DyLiSiO4 in Pnma, No. 62; r2SCAN, of the electrons alone; index of refraction (n) 1.737; birefringence Δn 0.042
barium metaniobate (BaNb2O6) in R3m, No. 160; r2SCAN, of the electrons alone, at long wavelengths; index of refraction (n) 2.186; birefringence Δn 0.018